a-Ga-Zn-O (cation ratio Ga:Zn = 1:2), O atom (bonded to 1 Ga and 3 Zn; 3.42 Å from the defect) at interstitial H (charge +1; as a hydroxyl; nearest metals Zn at 2.3 Å, Zn at 2.5 Å, Ga at 2.6 Å, Zn at 2.8 Å and Zn at 2.9 Å) | LAK on r2SCAN geometries (remark: such values missed their lab check; a learned potential made the glass) | ¹⁷O quadrupolar coupling constant C_Q: -2.74 MHz
W diffusion in bulk hcp Ru | DFT-PBEsol (remark: the same calculation in r2SCAN missed its lab check) | Arrhenius activation energy for diffusion, including any point-defect formation term: 5.56 eV
gas-phase abstraction Cu(P(CH3)3)Cp + H → Cu(P(CH2)(CH3)2)Cp + H2 | ωB97X-D3(BJ) | doublet TS entropy relative to isolated reactants (T = 298 K, p = 1 bar): -90.1 J/(mol K) | change in zero-point energy on going from the free reactants to the doublet transition state: -6.1 kJ mol⁻¹
gaseous Zn(SiMe3)2, name: bis(trimethylsilyl)zinc | G0W0@ωB97X-D3(BJ)//ωB97X-D3(BJ) (remark: not checked against measurements) | binding energy of the occupied level numbered 8 from the HOMO, degenerate sets counted once: 16.3 eV | binding energy of the occupied level numbered 9 from the HOMO, degenerate sets counted once: 16.5 eV | binding energy of the occupied level numbered 10 from the HOMO, degenerate sets counted once: 21.8 eV | binding energy of the occupied level numbered 11 from the HOMO, degenerate sets counted once: 22.6 eV
lone Ti ad-atom on Rh(111) | r2SCAN+rVV10 (remark: this method missed its lab check on metal adatoms; the slab's magnetism may be an artefact) | E_b of the adatom relative to the free atom (negative = bound): -6.196 eV
TiO₂(101) (anatase, clean surface), O atom (bonded to C) of intact adsorbed CoCp(CO)2, areal coverage of 0.86 per square nanometer | HSE06 ΔSCF on r2SCAN+rVV10 geometries (remark: its lab check passed, but had no case like this) | BE(O 1s) relative to E_vac of the surface prior to adsorption (single-line experimental calibration): 538.98 eV | ΔBE(O 1s) vs. the substrate peak: 3.34 eV
diffusion of the pair of substitutional Mo and a vacancy on Al sites along the (112)[1-10] symmetric tilt grain boundary in θ-CuAl2 | DFT-PBEsol (remark: not checked against measurements; the defect's lowest form includes an antisite, and might come apart) | energy of the defect at the boundary minus that of the same defect in bulk CuAl₂: -1.24 eV
corundum (Al2O3), Bi on Al's site, charge +1, spin 1/2, about C3 symmetry | PBEsol on HSE06 geometries | net unpaired spin on all aluminum atoms combined: 0.00 electrons | net unpaired spin on all bismuth atoms combined: 0.23 electrons | net unpaired spin on all oxygen atoms combined: 0.77 electrons
diamond cubic Si, gold-manganese pair (Au_{Si}–Mnᵢ), charge -1, spin 5/2, about C3v symmetry, nucleus: Si with 4 Si at 2.32 to 2.44 Å and 1 Mn at 2.50 Å, 2.5 Å from the atom with the most spin, mean of 3 alike | hybrid DFT (HSE06) (remark: sensitive to the k-mesh; the isotropic part lacks core polarization) | ²⁹Si Fermi contact term: 3.41 MHz | ²⁹Si anisotropic hyperfine parameter b (with A∥ = a + 2b): 1.01 MHz
O-adsorbed Ag(100) (θ = 12.0 O/nm², initially adsorbate-free surface), 1.33 nm² slab cell | r2SCAN+rVV10 (remark: a rebuilt layer, which a real surface needn't reach; from a provisional projection) | ⟨ICOHP⟩ of intact Ag–Ag back bonds, before modification, surface Ag sites taking up 2 added O: -0.62 eV | avg. ICOHP (Ag–Ag back bonds, intact), after modification, surface Ag bound to 2 added O: -0.39 eV
SiO₂(101) (α-cristobalite, single SiOH: 4.9 nm⁻²), surface O atom (bonded to H and Si, and to In of the adsorbate; donating an H bond to O; 0.1 Å below the adsorbate-free surface's top heavy atom) beside the adsorbed product of the step O-InCl2* + Sb(SiMe3)3 → O-InCl(Sb(SiMe3)2)* + SiMe3Cl (earlier: InCl3 monomer binds at O-H and loses Cl as HCl), areal coverage of 0.61 per square nanometer | HSE06 ΔSCF on r2SCAN+rVV10 geometries (remark: its lab check passed, but had no case like this; the product may have lower forms; less sure, as electrons probably drifted into a level that the hole pulls down) | BE(O 1s) relative to E_vac of the surface prior to adsorption (single-line experimental calibration): 539.15 eV | ΔBE(O 1s) vs. the substrate peak: 1.19 eV
amorphous In-Ga oxide (In:Ga = 1:5), Ga atom (bonded to 5 O; 4.00 Å from the defect) at interstitial H (charge -1; as H on metal; nearest metals Ga at 1.6 Å, Ga at 2.1 Å, In at 2.9 Å, Ga at 3.0 Å and Ga at 3.0 Å) | HSE06 on r2SCAN geometries (remark: such values missed their lab check; a learned potential made the glass; usually not the lowest form at this charge) | gallium-71 quadrupolar coupling C_Q: -24.8 MHz
the gas-phase ligand exchange SiF4 + SiCl4 → SiClF3 + SiCl3F | ωB97M-V//ωB97X-D3(BJ) (remark: not checked against measurements) | singlet TS enthalpy relative to isolated reactants (T = 298 K): 166.9 kJ mol⁻¹
β-Ga₂O₃, molybdenum-on-gallium substitution (Mo_{Ga}), charge 0, spin 3/2, on the Ga site with 6 O at a mean 2.00 Å, about Cs symmetry, nucleus: Ga with 6 O at 1.93 to 2.09 Å, 3.12 Å from the atom with the most spin, mean of 2 alike | PBEsol on HSE06 geometries (remark: the isotropic part lacks core polarization) | A_iso(⁶⁹Ga): 64.2 MHz | Ga-69 dipolar hyperfine constant A_dip (A∥ = A_iso + 2A_dip): 0.82 MHz
Mo2C (Pbcn), S migration by the interstitial mechanism, at rest S takes a site of C and pushes that atom out, at the highest saddle for diffusion in three dimensions, S next to 6 Mo and 1 C, host C displaced off the lattice sites | DFT (r2SCAN) | q_Bader(S): -1.10 e | QTAIM atomic basin volume of S: 13.6 Å³
monoclinic HfO₂ (P2₁/c), silicon-vacancy pair (Si_{Hf}–V_{O}), oxygen site having 3 hafnium neighbours, mean distance 2.08 Å, excess of spin-up over spin-down worth 0 μB at charge -2 and 1 μB at charge -3, charge -2 relaxed to a metastable form | DFT (r2SCAN) (remark: it has rearranged away from the named sites; one charge is never the lowest (negative U)) | ΔQ (-2/-3): 4.55 amu^½ Å | ΔR_max between charge states -2 and -3: 0.48 Å